DFT results

At the r2SCAN+D4 level, monoclinic ScO(OH)·H2O (P2_1, monoclinic) shows a formation energy of -2.07 eV/atom. Experiment gives Sc(OH)3 (Im-3) a formation enthalpy of -1363.6 kJ/mol (298 K).

According to r2SCAN+rVV10, monoclinic BaPTe3 (P2_1/c, monoclinic) has a formation energy of -0.86 eV/atom.

According to r2SCAN+rVV10, monoclinic PbBiScSe4 (P2/m, monoclinic) has a formation energy of -1.00 eV/atom.

At the r²SCAN level, Sr2RhTaO6 (P21/c) shows a formation energy of -2.75 eV/atom.

At the HSE level, monoclinic Mg4H7F (Cm, monoclinic) shows a formation energy of -0.61 eV/atom.

According to r²SCAN, AuAlS2 (R-3m) has a formation energy of -0.86 eV/atom.

According to r2SCAN+rVV10, orthorhombic CuTe2 (copper ditelluride) (Pnnm, orthorhombic) has a formation energy of -0.02 eV/atom.

At the r2SCAN+rVV10 level, 2H-tantalum diselenide (P6_3/mmc, hexagonal) shows a formation energy of -0.94 eV/atom.

At the r²SCAN level, YRe2GeC (Cmcm) shows a formation energy of -0.36 eV/atom.

According to r2SCAN+rVV10, K2SiTe3 (Cmc21) has a formation energy of -0.69 eV/atom.

According to r2SCAN+rVV10, orthorhombic Cd2ZnTe3 (Cmc2_1, orthorhombic) has a formation energy of -0.52 eV/atom.

According to r2SCAN+rVV10, trigonal Na2SO4 (sodium sulphate) (P-3m1, trigonal) has a formation energy of -1.98 eV/atom. In experiments on Na2SO4 (thenardite, Fddd), the formation enthalpy is -1387.8 kJ/mol (298 K).

At the r2SCAN+rVV10 level, orthorhombic CsPtTlP2 (Cmcm, orthorhombic) shows a formation energy of -0.43 eV/atom.

According to r2SCAN+D4, orthorhombic LiAlSe2 (lithium aluminum selenide) (Pna2_1, orthorhombic) has a formation energy of -1.25 eV/atom.

According to r2SCAN+rVV10, tetragonal AgGaCl5 (I-4, tetragonal) has a formation energy of -1.02 eV/atom.

According to r2SCAN+rVV10, trigonal LaAlBr (P-3m1, trigonal) has a formation energy of -1.32 eV/atom.